DFT results

compound	space group	theory	mean interband contribution to Im ε between 800 and 2500 nm	spectrally averaged (700–1350 nm) volume-normalised absorption of a small nanosphere in water [μm² per μm³]	spectrally averaged (400–700 nm) volume-normalised absorption of a small nanosphere in water [μm² per μm³]
ScSi$_2$	Cmmm	r²SCAN	50.4	3.7	12.9
Ir$_2$NbTi$_3$	P4mm	r²SCAN	41.7	3.22	9.2
La$_4$OSn$_2$	I4/mmm	r²SCAN	20.2	6.6	17.2
Sb$_4$Sc$_5$Se	Immm	r²SCAN	9.9	5.8	13.0
AlTi$_3$	P6$_3$/mmc	r²SCAN	45.8	4.9	12.7
Pd$_{13}$Te$_3$	Fd$\bar{3}$m	r²SCAN	41.1	5.6	20.3
Ti2NbSn	P42/mmc	r²SCAN	42.8	4.99	14.2
antiperovskite Ca$_3$GeN	-	r²SCAN	9.7	19.02	7.7